Simulation summary

HSE06 run on Mg3HgZn2S6 [Cm] finished: calculated maximum bandgap in the neighbourhood of the Fermi energy = 2.799 eV, calculated energy separation between the highest filled and lowest empty states = 2.799 eV
GAM run on stannite Cu2CdSnSe4 [I-42m], V substituting for Cu, 1 in 8 (remark: doubtful: it includes the strain energy of another functional's geometry) finished: substitution energy = 0.66 eV
optB86b-vdW run on NaCdSb [P4/nmm], Al incorporated on the Cd sublattice, substitution level 1/8 (remark: doubtful: it includes the strain energy of another functional's geometry) finished: substitution energy = 0.32 eV
HISS run on TaNbInC [P-6m2], (11-20) surface, 6.3 Å film finished: average DOS within approximately ±0.2 eV of the Fermi level = 0.370 states/eV per atom
r²SCAN run on ScB₂C [Pmma] finished: average DOS within approximately ±0.4 eV of the Fermi level = 0.245 states/eV per atom
SCAN+rVV10 run on CrMo₂Co₅ [Cmmm] (remark: doubtful: it includes the strain energy of another functional's geometry) finished: energy of mixing ΔE_mix (reference states: Cr₃Co₅ and Mo₃Co₅, both in space group Cmmm) = -69.28 meV atom⁻¹
r²SCAN run on ordered SnAs₀.₈P₀.₂(100) surface [I4/mmm], 8.0 Å thick film finished: γ_surf = 0.48 J m-2
PET-MAD-S 1.6 (machine-learned potential) run on Mg₂LaAu₄Zn [R3̄m] finished: volume per atom = 20.2 A^3/atom
HSE06 run on MgAg₂GeS₄ [Pmn2₁] finished: calculated maximum bandgap in the neighbourhood of the Fermi energy = 2.253 eV, calculated energy separation between the highest filled and lowest empty states = 2.253 eV
SCAN run on MgAl₂Se₂S₂ [C2] (remark: doubtful: it includes the strain energy of another functional's geometry) finished: ΔH_f = -1.27 eV per atom
HSEsol run on V₅Ir(100) surface [Cmmm], 8.5 Å thick film finished: calculated E_g = 0.00 eV
r²SCAN run on In5P4As [I-4], (100) surface, 9.3 Å film finished: electron affinity χ = 3.48 eV